Calculated properties

- zeta′-Au$_5$Sn, Ga substituting for Au (Ga$_{\mathrm{Au}}$) (next to 9 Au and 3 Sn), substitution level 1/20: r²SCAN (remark: doubtful) electronic density of states near the Fermi level (within about 0.4 eV) 0.263 states/eV per atom
- Sn4BiTe5 (space group I4/m): PET-MAD-S 1.6 (machine-learned potential) (remark: without LO-TO splitting) highest optical phonon frequency at Γ 102 cm^-1
- Mg2PtPd3 (space group Cmmm), neutral B interstitial, 36-atom cell: SOGGA electronic density of states near the Fermi level (within about 0.4 eV) 0.458 states/eV per atom
- Sc5In3C4S4 (space group Cm): GGA-PBEsol ΔH$_{mix}$ relative to Sc$_2$CS (R$\bar{3}$m) and In$_2$CS (R$\bar{3}$m) 24.25 meV/atom
- Ca1 Ga1 Rh1 Sr1, thin film exposing the (11$\bar{2}$0) face, ~11 Å thick, indexed on the ordered crystal's axes, outermost Ga replaced by Sn: BEEF-vdW E$_{vac}$ − E$_F$ 3.45 eV
- Hf1 K2 O6 Po1 (space group #225): r²SCAN a-axis length 8.208 Å
- Cu2 In1 Pd8 (001) surface (space group #12), 11.8 Å slab: r2SCAN+rVV10 E$_{vac}$ − E$_F$ 4.79 eV
- Ca1 F4 Mg1 (space group #123): r²SCAN effective mass of electrons 0.55 m_0
- Al2 Mn1 V1 (110) surface (space group #216), 16.6 Å slab: GGA-PBEsol net magnetization 0.10 μB/atom
- C2 Ta2 V1 (space group #71): GGA-PBEsol mean atomic volume 11.8 Å3/atom
- Al2 Cu1 Ir1 (space group #225), Pb substituting for Al (Pb$_{\mathrm{Al}}$), substitution level 1/16: HSE06 electronic density of states near the Fermi level (within about 0.4 eV) 0.310 states/eV per atom
- BaMn2Ge2 (space group I4/mmm), (101) surface, 3.8 Å film: r²SCAN (remark: doubtful) E$_{vac}$ − E$_F$ 4.26 eV
- Ca2 Pd3 (101) surface (space group #127), 10.7 Å slab: r²SCAN electronic density of states near the Fermi level (within about 0.2 eV) 0.356 states/eV per atom
- N1 Ti1 W1 (110) surface (space group #109), 8.9 Å slab: LDA E$_{vac}$ − E$_F$ 3.88 eV
- Mn2 Se4 Ti1 (010) surface (space group #8), 8.7 Å slab: GGA-PBEsol net magnetization 1.03 μB/atom
- ordered PbCd$_3$Se$_{2.5}$Te$_{1.5}$ (space group #1), neutral Se-on-Pb antisite (Se$_{\mathrm{Pb}}$) (next to 4 Se and 1 Te), supercell size: 32 atoms, reference: pure elements: LDA (remark: doubtful: it includes the strain energy of another functional's geometry) E$_f$ 1.54 eV